Computed values

GaIn₇Te₈ (C2), neutral missing tellurium atom (v(Te)) (site 4 of 4), 32-atom host supercell, chemical potentials taken from the elemental phases | MACE-MPA-0 (machine-learned potential) | formation energy 1.3 eV
β-KP2SbSe6 (P21), neutral Se-on-Sb antisite, 40-atom cell, from the pure elements | PBEsol | formation energy 1.8 eV
K2ZrTaO6 (Fm-3m), neutral Zr interstitial, 40-atom cell, from the pure elements | r2SCAN+SOC (remark: doubtful: it includes the strain energy of another functional's geometry) | formation energy -8.8 eV
MnPdSrGe₂ (I4̄m2), neutral manganese-on-palladium antisite (Mn(Pd)), 25-atom host supercell, chemical potentials taken from the elemental phases | LDA (remark: doubtful: it includes the strain energy of another functional's geometry) | formation energy 2.0 eV
VW₃S₆Se₂ (Imm2), neutral sulfur-on-selenium antisite (S(Se)), 24-atom host supercell, chemical potentials taken from the elemental phases | HSE06+D3(BJ) (remark: doubtful: it includes the strain energy of another functional's geometry) | formation energy -0.5 eV
ZnPt₄Mg₃ (I4/mmm), neutral platinum-on-magnesium antisite (Pt(Mg)) (next to 4 Mg and 8 Pt), 32-atom host supercell, chemical potentials taken from the elemental phases | HSE06 (remark: doubtful: it includes the strain energy of another functional's geometry) | formation energy 1.2 eV
AgCs₂Cl₃ (Pnma), neutral hydrogen interstitial (Hᵢ), 48-atom host supercell, chemical potentials taken from the elemental phases | r²SCAN | formation energy 1.6 eV
Mo2S3Te (P-3m1), neutral Te-on-S antisite (site 2 of 3), 36-atom cell, from the pure elements | rev-vdW-DF2 | formation energy 1.2 eV
BaUO4 (Pbcm), neutral F interstitial, 24-atom cell, from the pure elements | SOGGA11 (remark: doubtful: it includes the strain energy of another functional's geometry) | formation energy 0.1 eV
Zn₃Cd₂MgO₆ (Pm), neutral missing cadmium atom (v(Cd)) (site 2 of 2), 24-atom host supercell, chemical potentials taken from the elemental phases | r²SCAN | formation energy 5.1 eV
AlIn₂As₂Sb (P1), neutral missing arsenic atom (v(As)) (site 3 of 4), 24-atom host supercell, chemical potentials taken from the elemental phases | PBEsol | formation energy 1.9 eV
GaIn₄N₅ (R3m), neutral missing nitrogen atom (v(N)) (site 1 of 5), 30-atom host supercell, chemical potentials taken from the elemental phases | SevenNet-0 (machine-learned potential) | formation energy 1.1 eV
PdLa₃ (Cmcm), neutral lanthanum-on-palladium antisite (La(Pd)), Pd-rich case, periodic cell with 24 atoms | r2SCAN+SOC | formation energy 2.6 eV
Sc₅Se₄S (I4/m), neutral scandium-on-selenium antisite (Sc(Se)), 30-atom host supercell, chemical potentials taken from the elemental phases | HSE06 (remark: doubtful: it includes the strain energy of another functional's geometry) | formation energy 6.5 eV
GeSiC₃ (Cm), neutral missing germanium atom (v(Ge)) (site 1 of 2), 50-atom host supercell, chemical potentials taken from the elemental phases | LDA (remark: doubtful: it includes the strain energy of another functional's geometry) | formation energy -0.6 eV
Zn₂HgS₂Se (P3m1), neutral missing zinc atom (v(Zn)) (site 1 of 4), 36-atom host supercell, chemical potentials taken from the elemental phases | PBEsol | formation energy 3.0 eV
CuI, neutral missing iodine atom (v(I)) in a sheet, I-rich case, periodic cell with 36 atoms | r²SCAN | formation energy 2.6 eV
AgAu₂Pd₅ (Pbam), neutral silver-on-gold antisite (Ag(Au)), 32-atom host supercell, chemical potentials taken from the elemental phases | PBEsol | formation energy 0.1 eV
Nb₂Na₂Se₃S (P3m1), neutral hydrogen interstitial (Hᵢ), 32-atom host supercell, chemical potentials taken from the elemental phases | MACE-MPA-0 (machine-learned potential) | formation energy -0.3 eV
SnGa₂ZnN₄ (I4̄), neutral oxygen interstitial (Oᵢ), 40-atom host supercell, chemical potentials taken from the elemental phases | LDA (remark: doubtful: it includes the strain energy of another functional's geometry) | formation energy 0.8 eV
ZrPbK₂Se₄ (P2/m), neutral missing lead atom (v(Pb)), 32-atom host supercell, chemical potentials taken from the elemental phases | r²SCAN | formation energy 2.9 eV
Hg₂Cd₂STe₃ (Pmm2), neutral mercury-on-cadmium antisite (Hg(Cd)) (next to 2 S and 2 Te), 32-atom host supercell, chemical potentials taken from the elemental phases | PBEsol | formation energy 0.7 eV
TiSiO₄ (F4̄3m), neutral titanium-on-silicon antisite (Ti(Si)), 24-atom host supercell, chemical potentials taken from the elemental phases | HSE06 (remark: doubtful: it includes the strain energy of another functional's geometry) | formation energy -0.4 eV
BeCdSSe (P3m1), neutral S interstitial, 36-atom cell, from the pure elements | PET-OMat-S (machine-learned potential) | formation energy -0.2 eV